First-principles data

G0W0 from r2SCAN predicts that Ba2InO3Cl [P4/nmm] has a theoretical G0W0 band gap to which the spectrum is shifted of 3.89 eV and a theoretical fundamental band gap from G₀W₀ of 3.89 eV.